Simulation summary

When HgPSb (Cm) (+1.6% uniaxial strain along [010], other dimensions held) is calculated with rVV10 (remark: without LO-TO splitting), the maximum zone-center phonon frequency (no LO-TO splitting) is 322 cm⁻¹. We ran PBEsol on CGeSi$_{10}$ (P3m1) (+0.75% biaxial strain in the (11-20) plane) (remark: without LO-TO splitting) and found that its maximum zone-center phonon frequency (no LO-TO splitting) is 709 cm⁻¹. When AuNbRh (I4mm) is calculated with PET-OMat-S (machine-learned potential) (remark: without LO-TO splitting), the maximum zone-center phonon frequency (no LO-TO splitting) is 189 cm⁻¹. In experiments on unstrained AlP (sphalerite, F-43m), the zone-centre TO phonon is 439 cm⁻¹ (298 K). We ran r2SCAN+D3(BJ)-ATM on zinc-blende AlP (F$\bar{4}$3m) (+4.5% shear strain between [110] and [001]) (remark: without LO-TO splitting) and found that its maximum zone-center phonon frequency (no LO-TO splitting) is 450 cm⁻¹. When HfO$_3$Sr (Cmcm) is calculated with r2SCAN (remark: without LO-TO splitting), the maximum zone-center phonon frequency (no LO-TO splitting) is 742 cm⁻¹. When NiZrF6 (Fm-3m) (-0.75% biaxial strain in the (001) plane) is calculated with PBEsol (remark: without LO-TO splitting), the maximum zone-center phonon frequency (no LO-TO splitting) is 671 cm⁻¹. When Ag$_2$F$_5$OSb (Imm2) is calculated with r2SCAN (remark: without LO-TO splitting), the maximum zone-center phonon frequency (no LO-TO splitting) is 755 cm⁻¹. We ran SevenNet-0 (machine-learned potential) on CsO$_8$S$_2$Sc (P$\bar{3}$m1) (remark: without LO-TO splitting) and found that its maximum zone-center phonon frequency (no LO-TO splitting) is 1203 cm⁻¹. When CeFeGe$_3$ (I4mm) (+2% uniaxial strain along [001], other dimensions held) is calculated with PBEsol (remark: without LO-TO splitting), the maximum zone-center phonon frequency (no LO-TO splitting) is 323 cm⁻¹. We ran HSE06 on PdAg5 (Cmmm) (+1.6% biaxial strain in the (100) plane) (remark: without LO-TO splitting) and found that its maximum zone-center phonon frequency (no LO-TO splitting) is 158 cm⁻¹. When Ag2Cu2TiTe4 (I-42m) is calculated with MACE-MPA-0 (machine-learned potential) (remark: without LO-TO splitting), the maximum zone-center phonon frequency (no LO-TO splitting) is 236 cm⁻¹. We ran r2SCAN on Cd$_2$O$_4$Sn (C2/m) (remark: without LO-TO splitting) and found that its maximum zone-center phonon frequency (no LO-TO splitting) is 650 cm⁻¹. When CaCo$_2$Si$_2$ (I4/mmm) (-1.2% biaxial strain in the (001) plane) is calculated with PBEsol (remark: without LO-TO splitting), the maximum zone-center phonon frequency (no LO-TO splitting) is 415 cm⁻¹. When CsCl-type InRh (Pm$\bar{3}$m) (-0.8% biaxial strain in the (110) plane) is calculated with HSE06 (remark: without LO-TO splitting), the maximum zone-center phonon frequency (no LO-TO splitting) is 187 cm⁻¹. We ran HSEsol on Au$_2$GaMn (Fm$\bar{3}$m) (remark: without LO-TO splitting) and found that its maximum zone-center phonon frequency (no LO-TO splitting) is 179 cm⁻¹. When InSnZr$_2$ (P4/mmm) is calculated with PBEsol (remark: without LO-TO splitting), the maximum zone-center phonon frequency (no LO-TO splitting) is 202 cm⁻¹. When Au$_8$HfScZn$_2$ (P$\bar{1}$) (at 3 GPa) is calculated with r2SCAN (remark: without LO-TO splitting), the maximum zone-center phonon frequency (no LO-TO splitting) is 240 cm⁻¹. We ran r2SCAN+D3(BJ) on SSeSn (P$\bar{3}$m1) (remark: without LO-TO splitting) and found that its maximum zone-center phonon frequency (no LO-TO splitting) is 333 cm⁻¹. When Cd$_3$S$_2$Se (Immm) (at 0.5 GPa) is calculated with PBEsol (remark: without LO-TO splitting), the maximum zone-center phonon frequency (no LO-TO splitting) is 239 cm⁻¹. When AlAuLiY (F$\bar{4}$3m) is calculated with PBEsol (remark: without LO-TO splitting), the maximum zone-center phonon frequency (no LO-TO splitting) is 340 cm⁻¹. When GeMoNbTi (P4mm) is calculated with PET-OMat-S (machine-learned potential) (remark: without LO-TO splitting), the maximum zone-center phonon frequency (no LO-TO splitting) is 264 cm⁻¹. When ordered HgSe$_{0.625}$Te$_{0.375}$ (P3m1) is calculated with Stillinger-Weber (force field) (remark: without LO-TO splitting), the maximum zone-center phonon frequency (no LO-TO splitting) is 210 cm⁻¹. When Cl$_2$Cs$_2$I$_2$Sn (I4/mmm) (-0.8% biaxial strain in the (100) plane) is calculated with PBEsol (remark: without LO-TO splitting), the maximum zone-center phonon frequency (no LO-TO splitting) is 112 cm⁻¹. When AgBa2Br5 (C2/c) is calculated with r2SCAN (remark: without LO-TO splitting), the maximum zone-center phonon frequency (no LO-TO splitting) is 131 cm⁻¹. When BaLaFeO4 (I4mm) is calculated with r2SCAN (remark: without LO-TO splitting), the maximum zone-center phonon frequency (no LO-TO splitting) is 554 cm⁻¹. When Ba$_2$Bi$_3$PZn$_4$ (C222) (+3% biaxial strain in the (001) plane) is calculated with r2SCAN (remark: without LO-TO splitting), the maximum zone-center phonon frequency (no LO-TO splitting) is 179 cm⁻¹. When Cd$_2$RaSb$_2$ (P$\bar{3}$m1) (at 4 GPa) is calculated with r2SCAN (remark: without LO-TO splitting), the maximum zone-center phonon frequency (no LO-TO splitting) is 152 cm⁻¹. When Hf2ZrAl (P4/mmm) is calculated with MACE-MPA-0 (machine-learned potential) (remark: without LO-TO splitting), the maximum zone-center phonon frequency (no LO-TO splitting) is 205 cm⁻¹. When YMn2Pb2 (I4/mmm) is calculated with HISS (remark: not the ground state; without LO-TO splitting), the maximum zone-center phonon frequency (no LO-TO splitting) is 187 cm⁻¹. We ran r2SCAN on Bi$_2$KMg$_4$Sb (P4/mmm) (+2.4% uniaxial strain along [001], other dimensions held) (remark: without LO-TO splitting) and found that its maximum zone-center phonon frequency (no LO-TO splitting) is 266 cm⁻¹. We ran PBEsol on AuCa (Cmcm) (remark: without LO-TO splitting) and found that its maximum zone-center phonon frequency (no LO-TO splitting) is 193 cm⁻¹. We ran PBEsol on ordered Sn$_{0.25}$Si$_{0.75}$ (Imm2) (-1.6% uniaxial strain along [001]) (remark: without LO-TO splitting) and found that its maximum zone-center phonon frequency (no LO-TO splitting) is 465 cm⁻¹.